DFT results

LDA run on Mg2Hg5Se2Te5 in #160 (remark: doubtful: it includes the strain energy of another functional's geometry) finished: formation energy = -0.4 eV/atom